First-principles data

1. CrNi$_7$ (Fm-3m): r²SCAN unscreened intraband plasma energy 4.97 eV, lowest-energy plasmon 10.62 eV, LSPR quality factor −ε′/ε″ (λ = 633 nm) 0.62, percentage of solar radiation absorbed by an opaque slab 29 %, daylight transmittance of a 10 nm film 23 %, average imaginary part of the interband relative permittivity (800–2500 nm) 50
2. La$_2$PtSi (Amm2): r²SCAN unscreened intraband plasma energy 2.57 eV, smallest principal Drude plasma energy ħω_p 2.08 eV, lowest-energy plasmon 12.81 eV, LSPR quality factor −ε′/ε″ (λ = 633 nm) 0.03, percentage of solar radiation absorbed by an opaque slab 47 %, daylight transmittance of a 10 nm film 30 %
3. NbMnAl2 (P4/mmm): r²SCAN unscreened intraband plasma energy 4.76 eV, smallest principal Drude plasma energy ħω_p 4.09 eV, lowest-energy plasmon 18.26 eV, LSPR quality factor −ε′/ε″ (λ = 633 nm) 0.03, percentage of solar radiation absorbed by an opaque slab 40 %, daylight transmittance of a 10 nm film 22 %
4. VCoPt$_2$ (P4/mmm): r²SCAN unscreened intraband plasma energy 4.60 eV, smallest principal Drude plasma energy ħω_p 4.32 eV, lowest-energy plasmon 22.26 eV, LSPR quality factor −ε′/ε″ (λ = 633 nm) 0.04, percentage of solar radiation absorbed by an opaque slab 37 %, daylight transmittance of a 10 nm film 10 %
5. Sc$_2$NbC$_2$ (C2/c): r²SCAN unscreened intraband plasma energy 2.75 eV, smallest principal Drude plasma energy ħω_p 2.21 eV, lowest-energy plasmon 15.99 eV, percentage of solar radiation absorbed by an opaque slab 55 %, daylight transmittance of a 10 nm film 41 %, energy width ΔE of the hyperbolic window 0.00 eV
6. YCoGe2 (Cmcm): r²SCAN unscreened intraband plasma energy 4.64 eV, smallest principal Drude plasma energy ħω_p 2.79 eV, lowest-energy plasmon 16.76 eV, percentage of solar radiation absorbed by an opaque slab 48 %, daylight transmittance of a 10 nm film 36 %, energy width ΔE of the hyperbolic window 0.00 eV
7. Ti$_3$Co$_4$In (R-3m): r²SCAN unscreened intraband plasma energy 2.40 eV, smallest principal Drude plasma energy ħω_p 2.32 eV, lowest-energy plasmon 15.01 eV, percentage of solar radiation absorbed by an opaque slab 47 %, daylight transmittance of a 10 nm film 15 %, energy width ΔE of the hyperbolic window 0.00 eV
8. Pd$_3$S$_2$ (C2/c): r²SCAN unscreened intraband plasma energy 2.42 eV, smallest principal Drude plasma energy ħω_p 1.98 eV, lowest-energy plasmon 19.52 eV, LSPR quality factor −ε′/ε″ (λ = 633 nm) 0.26, percentage of solar radiation absorbed by an opaque slab 45 %, daylight transmittance of a 10 nm film 35 %
9. HfRhPdZn (I-4m2): r²SCAN unscreened intraband plasma energy 5.00 eV, smallest principal Drude plasma energy ħω_p 2.88 eV, lowest-energy plasmon 14.27 eV, percentage of solar radiation absorbed by an opaque slab 43 %, daylight transmittance of a 10 nm film 27 %, energy width ΔE of the hyperbolic window 0.24 eV
10. Mg$_8$CuZn$_4$ (I4/m): r²SCAN unscreened intraband plasma energy 6.54 eV, smallest principal Drude plasma energy ħω_p 6.47 eV, lowest-energy plasmon 11.55 eV, LSPR quality factor −ε′/ε″ (λ = 633 nm) 2.7, percentage of solar radiation absorbed by an opaque slab 12 %, daylight transmittance of a 10 nm film 21 %
11. LaY2Pd9 (P4/mmm): r²SCAN unscreened intraband plasma energy 4.15 eV, smallest principal Drude plasma energy ħω_p 3.72 eV, lowest-energy plasmon 1.02 eV, optical transparency window width ΔE above the plasmon 0.00 eV, percentage of solar radiation absorbed by an opaque slab 52 %, daylight transmittance of a 10 nm film 21 %
12. ScNbRu$_2$ (Fm-3m): r²SCAN unscreened intraband plasma energy 2.86 eV, lowest-energy plasmon 11.19 eV, percentage of solar radiation absorbed by an opaque slab 43 %, daylight transmittance of a 10 nm film 15 %, average imaginary part of the interband relative permittivity (800–2500 nm) 40
13. La4Rh2Ag5 (P2/m): r²SCAN unscreened intraband plasma energy 2.56 eV, smallest principal Drude plasma energy ħω_p 2.20 eV, lowest-energy plasmon 10.78 eV, LSPR quality factor −ε′/ε″ (λ = 633 nm) 0.25, percentage of solar radiation absorbed by an opaque slab 42 %, daylight transmittance of a 10 nm film 31 %
14. Ti5NbN6 (C2/m): r²SCAN unscreened intraband plasma energy 6.87 eV, smallest principal Drude plasma energy ħω_p 6.73 eV, lowest-energy plasmon 2.96 eV, optical transparency window width ΔE above the plasmon 0.00 eV, LSPR quality factor −ε′/ε″ (λ = 633 nm) 3.9, percentage of solar radiation absorbed by an opaque slab 20 %
15. V$_5$Mo$_4$Au (P4/mmm): r²SCAN unscreened intraband plasma energy 4.53 eV, smallest principal Drude plasma energy ħω_p 3.45 eV, lowest-energy plasmon 11.45 eV, LSPR quality factor −ε′/ε″ (λ = 633 nm) 0.10, percentage of solar radiation absorbed by an opaque slab 34 %, daylight transmittance of a 10 nm film 16 %
16. Ba$_2$Mg$_3$Zn$_6$ (Cmmm): r²SCAN unscreened intraband plasma energy 4.26 eV, smallest principal Drude plasma energy ħω_p 3.81 eV, lowest-energy plasmon 10.20 eV, LSPR quality factor −ε′/ε″ (λ = 633 nm) 0.95, percentage of solar radiation absorbed by an opaque slab 30 %, daylight transmittance of a 10 nm film 34 %
17. Mg$_4$Pt$_7$Ga$_6$ (Im-3m): r²SCAN unscreened intraband plasma energy 5.03 eV, lowest-energy plasmon 16.12 eV, LSPR quality factor −ε′/ε″ (λ = 633 nm) 0.26, percentage of solar radiation absorbed by an opaque slab 38 %, daylight transmittance of a 10 nm film 31 %, average imaginary part of the interband relative permittivity (800–2500 nm) 37
18. PuAs (Pm-3m): r²SCAN unscreened intraband plasma energy 1.84 eV, percentage of solar radiation absorbed by an opaque slab 53 %, daylight transmittance of a 10 nm film 32 %, average imaginary part of the interband relative permittivity (800–2500 nm) 21
19. Y$_2$ZrIn (P4/mmm): r²SCAN unscreened intraband plasma energy 3.05 eV, smallest principal Drude plasma energy ħω_p 2.16 eV, lowest-energy plasmon 13.15 eV, percentage of solar radiation absorbed by an opaque slab 45 %, daylight transmittance of a 10 nm film 25 %, energy width ΔE of the hyperbolic window 0.00 eV
20. BaZnIn (P-6m2): r²SCAN unscreened intraband plasma energy 3.42 eV, smallest principal Drude plasma energy ħω_p 2.57 eV, lowest-energy plasmon 9.52 eV, LSPR quality factor −ε′/ε″ (λ = 633 nm) 0.57, percentage of solar radiation absorbed by an opaque slab 45 %, daylight transmittance of a 10 nm film 47 %
21. CoGe2 (Fm-3m): r²SCAN unscreened intraband plasma energy 5.70 eV, lowest-energy plasmon 18.79 eV, percentage of solar radiation absorbed by an opaque slab 43 %, daylight transmittance of a 10 nm film 24 %, average imaginary part of the interband relative permittivity (800–2500 nm) 22
22. Y6PSe3S2 (C2/m): r²SCAN unscreened intraband plasma energy 3.82 eV, smallest principal Drude plasma energy ħω_p 2.94 eV, lowest-energy plasmon 2.49 eV, optical transparency window width ΔE above the plasmon 0.00 eV, LSPR quality factor −ε′/ε″ (λ = 633 nm) 1.1, percentage of solar radiation absorbed by an opaque slab 42 %
23. NbSn$_5$ (Pmma): r²SCAN unscreened intraband plasma energy 3.07 eV, smallest principal Drude plasma energy ħω_p 2.88 eV, lowest-energy plasmon 14.78 eV, LSPR quality factor −ε′/ε″ (λ = 633 nm) 0.05, percentage of solar radiation absorbed by an opaque slab 35 %, daylight transmittance of a 10 nm film 10 %
24. cubic Laves phase NdMg$_2$: r²SCAN unscreened intraband plasma energy 3.45 eV, lowest-energy plasmon 11.04 eV, LSPR quality factor −ε′/ε″ (λ = 633 nm) 0.45, percentage of solar radiation absorbed by an opaque slab 36 %, daylight transmittance of a 10 nm film 31 %, average imaginary part of the interband relative permittivity (800–2500 nm) 46